DFT (LDA) gives BCuTi(001) surface in Cmcm (7.5 Å film) a density of states within about 0.2 eV of the Fermi energy of 0.543 states/eV per atom.